[r2SCAN+rVV10] TiO2 (α-PbO2 prototype, 16 f.u.) with 3 V-for-Ti and 1 Li-for-Ti substitutions, relaxed to zero stress, lowest-energy configuration sampled, SG P1 (remark: not checked against measurements; the α-PbO2-type cell's phonons weren't tested): shortest unit-cell edge = 4.509 Å, intermediate unit-cell length = 4.873 Å, longest unit-cell edge = 5.506 Å, Vf.u. = 30.25 Å³, maximum displacement d_max from ideal sites = 0.21 Å